Computed values

crystal & space group & theory & average bond length from Mg to its 2 closest atoms [Å] \\
\hline
KMg₂Zn₂AsO₃ & Amm2 & PBE & 1.931 \\